Calculated properties

When Ag8CuSn3 (space group P3m1) is calculated with SevenNet-0 (machine-learned potential), the volume is 20.1 Å³ per atom.

When Ni₂PtCu₄Al₃ (space group P3m1, no. 156) (under 16 GPa pressure) is calculated with DFT-PBEsol, the density of states within about 0.2 eV of the Fermi level is 0.370 states/eV per atom.

When ZnCoC₄N₄Se₄ (space group I-4, no. 82) is calculated with DFT-HSE06, the net magnetic moment is 0.21 μB per atom.

When NiPt3Si8 (space group Pm-3m) (-1.2% biaxial strain in the (110) plane) is calculated with DFT-r2SCAN, the volume is 15.2 Å³ per atom.